Simulation summary

rVV10 predicts that B2NAs (space group C2/m) (-3% (001) biaxial strain) has a volume of 10.7 Å³ per atom.